amorphous SiO2 with 4.1 OH per nm², (benzene)(1,3-cyclohexadiene)ruthenium adsorbed on a full inhibitor layer of (dimethylamino)trimethylsilane (bound by SiMe3(NMe2) + H* → SiC3H9* + C2H7N; 2.8 per nm²), less one molecule per cell,, 1.45 nm² cell by ωB97M-V//r²SCAN+rVV10 (remark: not checked against measurements; one patch of a glass that a learned potential made; the slab has a lower form) -> E_ads of the molecule (negative = bound) -0.82 eV
pristine TiN(100), (1-ethyl-1,4-cyclohexadiene)(ethylbenzene)ruthenium adsorbed on a full inhibitor layer of acetic acid (bound by AcOH → C2H3O2* + ½ H2; 5.6 per nm²), less one molecule per cell,, in-plane cell area 1.78 nm² by optB88-vdW//r²SCAN+rVV10 (remark: not checked against measurements) -> E_ads of the molecule (negative = bound) -1.33 eV
amorphous HfO2 surface with an OH density of 6.7 nm⁻², H2 adsorbed on a full inhibitor layer of bis(dimethylamino)dimethylsilane (bound by SiMe2(NMe2)2 + H* → SiC4H12N* + C2H7N; 1.7 per nm²), in-plane cell area 1.19 nm² by optB88-vdW//r²SCAN+rVV10 (remark: r2SCAN+rVV10 missed its lab check on layers' densities and losses; one patch of a glass that a learned potential made) -> E_ads of the molecule (negative = bound) -0.10 eV
bare W(110), (cyclopentadienyl)trimethoxohafnium adsorbed on a full inhibitor layer of acetylacetone (enol) (bound by Hacac → C5H7O2* + ½ H2; 2.7 per nm²), 1.48 nm² cell by optB88-vdW//r²SCAN+rVV10 (remark: not checked against measurements) -> E_ads of the molecule (negative = bound) -0.78 eV
Ru(0001), with a quarter layer of O in hcp hollows (2×2), tricarbonyl(2,3-dimethylbutadiene)ruthenium adsorbed, 1.01 nm² cell by RPBE//r²SCAN+rVV10 (remark: not checked against measurements) -> E_ads of the molecule (negative = bound) -0.27 eV
amorphous Al2O3 surface with an OH density of 7.2 nm⁻², HfCl4 adsorbed on a full inhibitor layer of acetic acid (bound by AcOH + OH* → C2H3O2* + H2O; 5.4 per nm²), in-plane cell area 1.11 nm² by optB88-vdW//r²SCAN+rVV10 (remark: not checked against measurements; includes a rearrangement of the surface; one patch of a glass that a learned potential made; the reference layer relaxed to a lower form; the slab has a lower form) -> E_ads of the molecule (negative = bound) -1.75 eV
bare Cu(111), NH3 adsorbed on a full inhibitor layer of aniline (bound by aniline → C6H6N* + ½ H2; 5.4 per nm²), 1.48 nm² cell by rev-vdW-DF2//r²SCAN+rVV10 (remark: r2SCAN+rVV10 missed its lab check on layers' densities and losses; the reference surface relaxed to a lower form) -> E_ads of the molecule (negative = bound) -0.07 eV
hydroxylated m-ZrO2(-111) with 4.5 bridging OH/nm², MoOCl4 adsorbed, in-plane cell area 1.33 nm² by rev-vdW-DF2//r²SCAN+rVV10 (remark: not checked against measurements; includes a rearrangement of the surface) -> E_ads of the molecule (negative = bound) -2.02 eV
amorphous Si3N4 film surface with NH2 and NH site densities of 4.3 and 4.3 nm⁻², respectively, tetrakis(ethylmethylamido)hafnium adsorbed on a full inhibitor layer of acetylacetone (enol) (bound by Hacac + NH2* → C5H7O2* + NH3; 3.4 per nm²), less one molecule per cell,, in-plane cell area 1.16 nm² by HSE06-D3(BJ)//r²SCAN+rVV10 (remark: not checked against measurements; crowded by its periodic images; one patch of a glass that a learned potential made; the slab has a lower form) -> E_ads of the molecule (negative = bound) -1.04 eV
a-MoO3 with 4.1 OH/nm² (Mo native oxide model), HfCl4 adsorbed on a full inhibitor layer of acetylacetone (enol) (bound by Hacac + OH* → C5H7O2* + H2O; 4.1 per nm²), in-plane cell area 1.46 nm² by optB88-vdW//r²SCAN+rVV10 (remark: not checked against measurements; one patch of a glass that a learned potential made; the inhibitor has turned some surface atoms into loose molecules, and may etch) -> E_ads of the molecule (negative = bound) -1.37 eV
bare Mo(110), trichloro(cyclopentadienyl)hafnium adsorbed, 1.12 nm² cell by r²SCAN+rVV10 (remark: the adsorbed molecule has a nearly broken bond) -> E_ads of the molecule (negative = bound) -3.25 eV